Task: estimate the HSE06 + SOC result for In₀.₁₂₅Al₀.₆₂₅Ga₀.₂₅N/InₓAl₁₋ₓN (x = 0.1875) grown on GaN(0001) (remark: the electron barrier from the first layer into the second missed its lab check).
Answer: computed band gap of the second layer 3.908 eV

Task: estimate the r²SCAN result for Au2InBi (Pmmn).
Answer: electric field gradient Vzz at Au -16.8 ×10²¹ V/m², quadrupole asymmetry parameter for gold 0.03, magnitude of e²qQ/h at the Au site 223 MHz and highest Au NQR frequency 111 MHz

Q: What does r²SCAN+rVV10 shifted to the HSE06 gap give for K₂BrCl₈ (P1̄, triclinic)?
A: The coefficient of direct absorption for 589 nm light is 2.4 per μm.

Task: estimate the r²SCAN+rVV10 with HSE06 band edges result for a Cl atom occupying an O lattice site in C₇H₇LiO₄ (P2₁/c, monoclinic) (position 4e, fractional coordinates 0.07, 0.14, 0.79, with the crystal's decomposition phases as atomic reservoirs) (remark: further charges may be stable).
Answer: formation energy at the VBM for charge state +1 -0.14 eV

Q: What does r²SCAN+rVV10 give for CdHg₂Te₂Se (Cmc2₁, orthorhombic)?
A: The electric field gradient Vzz at Hg is -1.96 ×10²¹ V/m², the quadrupole asymmetry parameter for mercury is 0.70, the magnitude of e²qQ/h at the Hg site is 18.3 MHz and the highest Hg NQR frequency is 9.89 MHz.

Q: What does r²SCAN with HSE06 band edges give for a Ga antisite on the In site in GaInCu₂O₄ (P3̄m1, trigonal) (at the allowed chemical potentials that minimize its formation energy) (remark: Its formation energy is below zero at every Fermi level, so either the crystal takes up this defect in bulk, or a competing phase that would limit it isn't listed)?
A: The E_form (EF at midgap) is -0.48 eV.

Task: estimate the r²SCAN + SOC result for IrRhCr (I4mm, tetragonal).
Answer: magnetocrystalline anisotropy constant 2.16 MJ/m³ and magnetocrystalline anisotropy energy 0.55 meV per magnetic atom

Task: estimate the r²SCAN result for PtNi₂Si (I4/mcm, tetragonal).
Answer: electric field gradient Vzz at Pt -17.4 ×10²¹ V/m² and quadrupole asymmetry parameter for platinum 0.00